r²SCAN gives LaRh2B2C [I4/mmm, tetragonal] an average interband contribution to Im(ε) in the 800–2500 nm range of 21. r²SCAN predicts that EuNi4B [P6/mmm, hexagonal] has an average interband contribution to Im(ε) in the 800–2500 nm range of 43. r²SCAN gives Ta4Au2CN [P-3m1, trigonal] an average interband contribution to Im(ε) in the 800–2500 nm range of 27. r²SCAN gives NiPd4Au [Pmmm] an average interband contribution to Im(ε) in the 800–2500 nm range of 48. r²SCAN predicts that Pd4Ag3Ga [I4/mmm, tetragonal] has an average interband contribution to Im(ε) in the 800–2500 nm range of 32. r²SCAN gives Ta5Ga3 [I4/mcm, tetragonal] an average interband contribution to Im(ε) in the 800–2500 nm range of 28. r²SCAN gives Y2Ru3Si5 [Ibam, orthorhombic] an average interband contribution to Im(ε) in the 800–2500 nm range of 24. r²SCAN predicts that magnesium silicide [Pnma, orthorhombic] has an average interband contribution to Im(ε) in the 800–2500 nm range of 6.1. r²SCAN gives Pd8InGa2 [Immm, orthorhombic] an average interband contribution to Im(ε) in the 800–2500 nm range of 35. r²SCAN predicts that LaNiAl5 [P4/mmm] has an average interband contribution to Im(ε) in the 800–2500 nm range of 25. r²SCAN gives Sc2Pd6Pt [Fmmm, orthorhombic] an average interband contribution to Im(ε) in the 800–2500 nm range of 27. r²SCAN predicts that NbVNi2 [P4/mmm] has an average interband contribution to Im(ε) in the 800–2500 nm range of 51. r²SCAN gives Y4Ru2CuZn [R-3m, rhombohedral] an average interband contribution to Im(ε) in the 800–2500 nm range of 28. r²SCAN predicts that Li2La2Rh4B [I4/mmm, tetragonal] has an average interband contribution to Im(ε) in the 800–2500 nm range of 22. r²SCAN predicts that URh6Pb [P4/mmm, tetragonal] has an average interband contribution to Im(ε) in the 800–2500 nm range of 53. r²SCAN predicts that Y6GeSi2S3 [C2/m, monoclinic] has an average interband contribution to Im(ε) in the 800–2500 nm range of 14. r2SCAN+rVV10 gives Cs3YTh2S6 [C2/m, monoclinic] an average interband contribution to Im(ε) in the 800–2500 nm range of 3.3. r²SCAN predicts that Sc3Si5 [Fdd2, orthorhombic] has an average interband contribution to Im(ε) in the 800–2500 nm range of 35. r²SCAN gives Sc3Sn2 [P4/mbm, tetragonal] an average interband contribution to Im(ε) in the 800–2500 nm range of 24. r²SCAN gives Ti2Rh5Pt [Pbam, orthorhombic] an average interband contribution to Im(ε) in the 800–2500 nm range of 37. r²SCAN gives CaRhGa4 [Pmma, orthorhombic] an average interband contribution to Im(ε) in the 800–2500 nm range of 21. r²SCAN gives Zr4TcZn3 [P4/mmm, tetragonal] an average interband contribution to Im(ε) in the 800–2500 nm range of 30. r²SCAN gives Pd4AgP [C2/c, monoclinic] an average interband contribution to Im(ε) in the 800–2500 nm range of 34. r²SCAN gives Zr6CoBi2 [P-62m] an average interband contribution to Im(ε) in the 800–2500 nm range of 33.